Simulation summary

When Al5N2P3 (Imm2, orthorhombic) (using the Al5N2As3 cell parameters) is calculated with PET-OMat-S (machine-learned potential) (remark: without LO-TO splitting), the ω_max(Γ) is 626 cm⁻¹.

We ran DFT (PBEsol) on AlCuSTe (I212121, orthorhombic) (remark: without LO-TO splitting) and found that its ω_max(Γ) is 384 cm⁻¹.